Calculations on NaMgNpBr6 in P-31c with r2SCAN+U yield a μ_0M_s of 0.16 T.